Computed values

Crystal	Symmetry	Case	Theory	Remark	CBM depth below vacuum [eV]	lab value
bismuth trisulfide (Bi2S3)	R-3m, no. 166	two-dimensional structure, 1 layer	PBE+D3	-	5.6	-
pyrite iron disulphide (001) surface	-	10.7 Å film	PW91	doubtful	4.3	-
Ga2SeS	R3m	sheet, 4 layers	HSE06@PBE	doubtful	4.4	-
GeSi2N4 (010) surface	P21/m, no. 11	4.4 Å film	DFT-PBE	-	5.2	-
Si2CGe	P3m1	(11-20) surface, 6.8 Å film	DFT-PBE	-	4.3	-
HfO2	P42/nmc	(100) surface, 3.6 Å film	rVV10	-	2.5	HfO2 (phase not stated): electron affinity 2.5 eV
CdCl2-type nickel diiodide	-	two-dimensional structure, 2 layers	rev-vdW-DF2	not the ground state	5.2	-
YScN2 (110) surface	P4/mmm, no. 123	7.0 Å film	DFT-PBEsol	-	3.1	-
gallium(II) sulfide (GaS)	-	two-dimensional structure	DFT-PBE	-	3.9	-
B3Al2As5	C2	(100) surface, 8.2 Å film	DFT-PBEsol	-	3.7	-
β-tin(II) fluoride (001) surface	-	12.3 Å film	DFT-PBEsol	-	2.3	-
Cs2NiO2 (110) surface	I4/mmm, no. 139	12.3 Å film	DFT-PBEsol	-	2.7	-
cristobalite-like germanium diselenide (110) surface	I-42d, no. 122	8.1 Å film	HSE06@PBE	-	4.3	-
InGa2P3 (11-20) surface	P3m1, no. 156	5.9 Å film	HSE06@PBE	-	4.6	-
HgCdSTe (11-20) surface	R3m, no. 160	8.9 Å film	PBE+D4	-	4.2	-
In2AsSb (11-20) surface	P3m1, no. 156	6.8 Å film	DFT-HSE06	-	4.0	-
Ge2SeS	-	two-dimensional structure	DFT-PBE	-	3.4	-
Zn3SO2 (110) surface	Cmc21, no. 36	5.2 Å film	DFT-PBE	-	4.3	-
AgInSe2	P4/nmm	(100) surface, 7.8 Å film	DFT-r2SCAN	-	5.0	-
aluminum oxide chloride (AlOCl)	Pmmn, no. 59	two-dimensional structure, 2 layers	PBE+D3(BJ)	-	2.1	-
MgSn2Br6 (10-10) surface	P-31m, no. 162	12.3 Å film	DFT-PBEsol	-	4.0	-
AlTaO4	C2/m	(001) surface, 12.4 Å film	DFT-r2SCAN	-	2.8	-
Sb4S3Te3	Cm, no. 8	two-dimensional structure, 1 layer	r²SCAN+D3(BJ)-ATM	doubtful	4.8	-
MgZn2O3 (010) surface	Imm2, no. 44	19.4 Å film	DFT-PBEsol	-	4.7	-
thorium oxyselenide (ThOSe)	P4/nmm, no. 129	(100) surface plane, 10.0 Å film	DFT (LDA)	-	3.2	-
gamma-YDS (010) surface	-	10.8 Å film	HSE06@PBE	-	1.9	-
cadmium antimonide (CdSb)	Pbca, no. 61	(001) surface plane, 8.7 Å film	DFT-PBEsol	-	3.8	-
β-InGaO3 (100) surface	-	6.5 Å film	DFT-PBE	-	5.0	-
3R-MoSSe	-	two-dimensional structure, 2 layers	HSE06@PBE	doubtful	3.2	-
caesium dichloroiodide (CsICl2)	R-3m, no. 166	(10-10) surface plane, 5.4 Å film	DFT-PBEsol	-	3.8	-
AgAlS2	P3m1	(11-20) surface, 15.7 Å film	DFT-PBE	-	4.3	-
Ga4AlP4As	R3m	(11-20) surface, 7.8 Å film	WC	-	4.2	-